{"compound": "TlAsSe2", "space_group": "R3m", "method": "PBEsol", "C33 [GPa]": 74.87, "C44 [GPa]": 23.17, "Hill-averaged Poisson ratio": 0.286, "polycrystalline longitudinal elastic wave velocity v_l [km/s]": 3.229, "transverse elastic wave velocity in the polycrystal [km/s]": 1.768, "Debye temperature from elastic wave velocities [K]": 201.2}
{"compound": "ordered In0.5Al0.5Sb", "space_group": "Pmm2", "method": "PBEsol", "remark": "without LO-TO splitting", "highest optical phonon frequency at Γ [1/cm]": 316}
{"compound": "LuSbO4", "space_group": "C2/c", "method": "SevenNet-l3i5 (machine-learned potential)", "Debye temperature from elastic wave velocities [K]": 439.0}
{"compound": "VNi", "space_group": "P4/mmm", "method": "HISS", "theoretical VBM–CBM gap [eV]": 0.0}
{"compound": "Pt2Ni2GeSi", "space_group": "P4mm", "method": "PET-OMat-S (machine-learned potential)", "lowest q = 0 optical phonon frequency ν_opt (minus sign if imaginary) [1/cm]": 85.26}
{"compound": "BeCd2Te3", "space_group": "P3m1", "system": "-2.4% biaxial strain in the (0001) plane", "method": "HSE06", "theoretical VBM–CBM gap [eV]": 1.8}
{"compound": "Sr3Ag2Sn2P4", "space_group": "P-3m1", "system": "on the lattice of Sr3Ag2Zn2P4", "method": "PET-OMat-S (machine-learned potential)", "remark": "without LO-TO splitting", "highest optical phonon frequency at Γ [1/cm]": 292}
{"compound": "Li2AlIrO4", "space_group": "P2/m", "system": "+1% biaxial strain in the (100) plane", "method": "PBEsol", "volume [Å^3/atom]": 9}
{"compound": "Cs3AuBr2", "space_group": "I4/mmm", "method": "PBEsol", "volume [Å^3/atom]": 46}
{"compound": "B2 TiRu", "space_group": "Pm-3m", "system": "+2.25% shear strain between [001] and [110]", "method": "HSE06", "theoretical VBM–CBM gap [eV]": 0.0, "measured": "unstrained TiRu (B2, Pm-3m): band gap 0 eV (a metal, no gap)"}
{"compound": "Nb3CO2", "space_group": "Amm2", "method": "r2SCAN", "volume [Å^3/atom]": 12}
{"compound": "HfTaNbC3", "space_group": "Imm2", "system": "-1.5% uniaxial strain along [100]", "method": "PBEsol", "remark": "without LO-TO splitting", "highest optical phonon frequency at Γ [1/cm]": 658}
{"compound": "YRu2GeP", "space_group": "I4mm", "method": "PET-OMat-S (machine-learned potential)", "volume [Å^3/atom]": 17}
{"compound": "AlPO4", "space_group": "I-4", "method": "r2SCAN", "theoretical VBM–CBM gap [eV]": 6.5, "measured": "AlPO4 (phase not stated): optical gap 8.1 eV"}
{"compound": "RbNaLi2Te2", "space_group": "P4mm", "method": "PBEsol", "formation enthalpy [eV/atom]": -1.0}
{"compound": "Ga5Sb3Se3", "space_group": "Pmm2", "system": "on the lattice of Al5Sb3Se3", "method": "r2SCAN", "theoretical minimum direct band gap [eV]": 0.437}